Calculated properties

RhCu<sub>2</sub> in Fd-3m, #227 | r2SCAN | E<sub>form</sub>: 0.11 eV per atom
LaCu<sub>4</sub>In in F-43m, #216 | PBEsol | mean atomic volume: 16.2 A^3/atom
La<sub>3</sub>YIn<sub>4</sub>S<sub>12</sub> in Pm, #6 | rSCAN | computed bandgap: 1.96 eV
CaHfSiO<sub>5</sub> in C2/c, #15 | PBEsol | electron effective mass m*: 0.55 mₑ
Mn<sub>2</sub>PtGe in P4/mmm, #123, -3.6% uniaxial deformation along [100] | r2SCAN | cell parameter along the c axis: 3.910 Å | density: 10.62 g/cm3 | mean nearest-neighbour distance: 2.721 Å | min. Mn–1NN distance: 2.721 Å | longest Mn bond length in the first coordination shell: 2.792 Å | average Poisson strain: 1.368 %
AlAsSiSe in P3m1, #156, +1% uniaxial deformation along [11-20] | r2SCAN+D3(BJ) | wavenumber of the lowest-lying optical phonon at the Brillouin zone centre (negative if imaginary): 69.48 cm-1
NbMoCN in R3m, #160 | PET-OMAD-S (machine-learned potential) | mean atomic volume: 10.5 A^3/atom
Zr2P2O in C2/m, -1% biaxial strain in the (100) plane | r2SCAN (remark: without LO-TO splitting) | maximum zone-center phonon frequency (no LO-TO splitting): 599 cm-1